Simulation summary

We ran HSE06@PBE on a free-standing 2D crystal of In₂O₂ClBr (Pmm2) (thickness of 2 layers) (remark: doubtful) and found that its ionization potential is 8.25 eV.

We ran PBEsol on a (100)-oriented CsCNS surface (Pnma) (7.9 Å thick) and found that its surface energy σ is 0.11 J m-2.

When the (100) surface of Cs2CuNbSe4 (Fddd) (5.7 Å film) is calculated with PBEsol, the surface energy σ is 0.81 J m-2.

We ran PBE on a (11-20)-oriented AlIn₂AsSb₂ surface (P3m1) (6.7 Å thick) and found that its surface energy σ is 0.36 J m-2.

When a free-standing 2D crystal of chromium tribromide (CrBr₃) (R-3) (thickness of 2 layers) is calculated with LDA, the maximum local spin moment is 2.776 μ_B.

When ordered Hf₀.₂₅Zr₀.₇₅O₂ (Amm2) is calculated with PBEsol, the a-axis lattice constant is 3.579 Å, the lattice constant b is 7.155 Å and the lattice parameter c is 10.33 Å.

We ran r2SCAN on a free-standing 2D crystal of hafnium ditelluride (HfTe₂) (P-3m1) (thickness of 4 layers) and found that its density of states N(E) averaged over approximately EF ± 0.2 eV is 0.218 states/eV per atom.

We ran HSE06@PBE on a (10-10) film of GaN (about 14 Å thick, with Al for the outermost Ga) and found that its theoretical band gap is 3.02 eV.

When ZrPbSi3Ge5 (Imm2) is calculated with PBEsol, the density of states N(E) averaged over approximately EF ± 0.4 eV is 0.333 states/eV per atom.

We ran HSEsol on a (010)-oriented ordered HgSe₀.₂Te₀.₈ surface (Cm) (9.1 Å thick) and found that its theoretical band gap is 1.22 eV.

We ran PET-OMat-S (machine-learned potential) on the (100) surface of β-GaAlO3 (C2/m) (6.0 Å film) and found that its surface energy σ is 0.37 J m-2.

We ran LDA on a (100)-oriented CuCoV surface (I4mm) (7.5 Å thick) (remark: doubtful: it includes the strain energy of another functional's geometry) and found that its surface energy σ is 3.21 J m-2.

When Si substituting for Ga (site 2 of 2) in Ga2AlP3 (P3m1) (12.5% Si) is calculated with PBE (remark: doubtful), the total spin magnetic moment of the cell is 0.000 μ_B and the maximum local spin moment is 0.000 μ_B.

We ran LDA on the (100) surface of In2GaAs2Sb (Imm2) (8.6 Å film) (remark: doubtful: it includes the strain energy of another functional's geometry) and found that its surface energy σ is 0.62 J m-2.

We ran PBE on a neutral Al-on-Ca antisite in CaAl2Si2 (P-3m1) (under +1% of biaxial strain in the (0001) plane, 30-atom cell, from the pure elements) and found that its formation energy is 2.82 eV.

We ran LDA on a Cd atom occupying an Al lattice site (site 3 of 3) in Al₃Ga₃N₂P₄ (Cm) (Cd doping level: 16.7%) and found that its a-axis lattice constant is 13.57 Å, its lattice constant b is 3.564 Å, its lattice parameter c is 8.698 Å, its average distance from the dopant site to its nearest neighbor is 2.185 Å and its lattice volume change on a per-atom basis is 1.109 %.

When a (111) film of Co (about 8 Å thick, with Pt for the outermost Co) is calculated with PBEsol, the average nearest-neighbor distance ⟨dNN⟩ is 2.421 Å, the separation of the outermost nuclei along the surface normal is 6.461 Å and the dNN between a substituted site and the rest of the film is 2.673 Å.

When a neutral Ti monovacancy in TiSi₂C₃ (I-4m2) (cell size N_atoms = 54) is calculated with optB88-vdW (remark: doubtful: the moment doesn't fit the electron count, so bands are partly filled on this k-mesh), the total spin magnetic moment of the cell is 0.957 μ_B and the maximum local spin moment is 0.173 μ_B.

We ran PBE on a neutral Si antisite on the C site in Si₂CGe (P3m1) (cell size N_atoms = 36) and found that its density of states N(E) averaged over approximately EF ± 0.4 eV is 0.207 states/eV per atom.

When a (11-20)-oriented ordered GaP₀.₅As₀.₅ surface (P3m1) (5.9 Å thick) is calculated with LDA+SOC, the ionization potential is 5.64 eV.

We ran PBEsol on SnZn₂Cd₂Ge₃O₁₂ (R3) and found that its average volume per atom is 11.0 Å³ per atom.

When SnHfO₄ (P-4m2) is calculated with PBEsol, the a-axis lattice constant is 3.558 Å, the lattice parameter c is 5.298 Å, the crystal density is 8.940 g/cc, the average nearest-neighbor distance ⟨dNN⟩ is 2.038 Å and the Sn–neighbour distance averaged over the 4 closest atoms is 2.047 Å.

When a (11-20)-oriented NiTeSe surface (P3m1) (9.3 Å thick) is calculated with PBEsol, the average nearest-neighbor distance ⟨dNN⟩ is 2.364 Å, the film thickness measured between the outermost atomic centers is 7.566 Å and the minimum distance between any two atoms is 2.283 Å.

We ran PBEsol on a neutral F monovacancy (site 2 of 3) in ordered Na₀.₈Li₀.₂F (R-3m) (cell size N_atoms = 30) (remark: doubtful) and found that its total spin magnetic moment of the cell is 0.125 μ_B and its maximum local spin moment is 0.003 μ_B.

When a neutral Ge antisite on the Si site (next to 1 Ge, 2 Si and 1 Sn) in ordered Sn₀.₂₅Ge₀.₁₂₅Si₀.₆₂₅ (Pmm2) (cell size N_atoms = 32) is calculated with PBEsol, the average nearest-neighbor outward relaxation at the defect site is 0.040 Å and the maximum host-atom displacement Δr_max is 0.041 Å.

We ran PBE+D3(BJ) on Br substituting for S (next to 3 Mo) in TaMoS4 (P-6m2) (1 in 16) and found that its density of states N(E) averaged over approximately EF ± 0.4 eV is 0.422 states/eV per atom.

We ran PW91 on an Al atom occupying a Zn lattice site (site 2 of 8) in ordered ZnS₀.₈₇₅Se₀.₁₂₅ (Pm) (Al doping level: 6.25%) and found that its theoretical largest energy gap near the Fermi level is 1.741 eV and its theoretical energy separation between the highest filled and lowest empty states is 0.000 eV.

When a (010)-oriented Mo₃TiN₂ surface (Imm2) (8.4 Å thick) is calculated with PBEsol, the density of states N(E) averaged over approximately EF ± 0.2 eV is 0.606 states/eV per atom.

We ran HSE06@PBE on the (100) surface of In2AlSb3 (I-4m2) (9.2 Å film) and found that its ionization potential is 4.91 eV.

When a (100)-oriented ordered Sn₀.₅Si₀.₅O₂ surface (Pmn2₁) (7.4 Å thick) is calculated with HSE06@PBE, the ionization potential is 7.85 eV.

When Al6P3Sb2As (Pm) is calculated with PET-MAD-S 1.6 (machine-learned potential), the average volume per atom is 23.7 Å³ per atom.

When Si₃GeSn₂ (Cm) is calculated with PET-OMAD-S (machine-learned potential), the G_VRH is 28.04 GPa, the VRH Young's modulus is 73.35 GPa, the VRH Poisson's ratio is 0.308, the Vickers hardness predicted by an empirical model is 4.235 GPa, the longitudinal acoustic velocity (polycrystalline average) is 4.768 km s⁻¹ and the isotropic aggregate VS is 2.513 km s⁻¹.